hybrid DFT (HSE06) predicts that Ag2SnSiTe4 [Fmm2] (remark: doubtful) has a calculated band gap of 0.5 eV. hybrid DFT (HSE06) gives B6Y [#221] (uniaxial strain ε = +2% along [111]) a D(E) averaged from about 0.2 eV below to about 0.2 eV above EF of 0.104 states/eV per atom. PBEsol+DMFT gives Ta3Co3Al2 [R32] a largest long-lived d-shell local moment in the paramagnetic state of 0.131 Bohr magnetons, a largest instantaneous d-shell moment m_inst of 1.443 Bohr magnetons and a quasiparticle mass enhancement 1/Z of 1.200. LAK predicts that LuP5Y4 [#87] has a D(E) averaged from about 0.2 eV below to about 0.2 eV above EF of 0.049 states/eV per atom. BEEF-vdW gives CIn2Mo2 [#194] ((0001) plane strained biaxially by +2%) a mean atomic volume of 18 Å³ per atom. DFT-PBEsol predicts that Ti2W5 [#12] (uniaxial strain ε = +1.6% along [010]) has a D(E) averaged from about 0.2 eV below to about 0.2 eV above EF of 0.789 states/eV per atom, an E_strain of 3.611 meV atom⁻¹ and a stress along the uniaxial loading direction (positive for tension) of 4.781 GPa. SCAN+rVV10 predicts that Ba3Ge4 [Immm] (remark: doubtful: it includes the strain energy of another functional's geometry) has a formation energy per atom of -0.6 eV/atom. DFT (r2SCAN) gives AgPtRu6 [#10] a lowest q = 0 optical phonon frequency ν_opt (minus sign if imaginary) of 66.46 cm^-1.